Calculated properties

At the PBEsol level, NiCuAl3(11-20) (P3m1, no. 156) (6.1 Å film) shows a mean distance to the nearest neighbour of 2.412 Å, a distance between the film's outermost nuclei of 4.198 Å and a shortest distance between two atoms of 2.347 Å.
At the r²SCAN level, the (11-20) surface of MgZnSSe (P3m1) (6.0 Å film) shows a mean distance to the nearest neighbour of 2.365 Å, a distance between the film's outermost nuclei of 4.532 Å and a shortest distance between two atoms of 2.244 Å.
At the PBEsol level, MgCdSTe(11-20) (R3m, no. 160) (4.3 Å film) shows a mean distance to the nearest neighbour of 2.484 Å, a distance between the film's outermost nuclei of 3.028 Å and a shortest distance between two atoms of 2.386 Å.
At the PBE+D3(BJ) level, a sheet of VSnSe4 (P2/m) (1 layer) shows a mean distance to the nearest neighbour of 2.545 Å, a height between the outermost atoms of 3.160 Å, a lattice constant a of 3.501 Å and a lattice constant b of 6.591 Å.
At the PBE level, bcc Au(110) (9.3 Å film) shows a mean distance to the nearest neighbour of 2.851 Å, a distance between the film's outermost nuclei of 6.997 Å and a shortest distance between two atoms of 2.840 Å.
At the PBEsol level, the (010) surface of HfTiO4 (Pc) (15.8 Å film) (remark: doubtful: the cells may differ in a second way, such as a distortion that only some of them made, so their differences needn't come from the stated change) shows a mean distance to the nearest neighbour of 1.901 Å and a shortest distance between two atoms of 1.824 Å.
According to PBEsol, tetragonal rutile SnO2(100) (7.2 Å film) has a mean distance to the nearest neighbour of 2.031 Å, a distance between the film's outermost nuclei of 6.891 Å and a shortest distance between two atoms of 2.012 Å.
At the PBE level, CuInTe2(010) (C2/m, no. 12) (4.1 Å film) shows a mean distance to the nearest neighbour of 2.520 Å, a distance between the film's outermost nuclei of 3.648 Å and a shortest distance between two atoms of 2.419 Å.